Calculations on the point defect Os_{Hf} in m-hafnium dioxide (charge +3, spin 1/2, about C1 symmetry, nucleus: Os with 7 O at 1.83 to 2.16 Å, part of the defect and with the most spin) with r2SCAN on HSE06 geometries (remark: transition-metal guests' couplings missed their lab check; the orbital term is left out, and may be large; the isotropic part lacks core polarization; in a test radical the isotropic part was over 25% off the all-electron value) yield a ¹⁸⁹Os anisotropic hyperfine parameter b (A_∥ = a + 2b) of 71.7 MHz.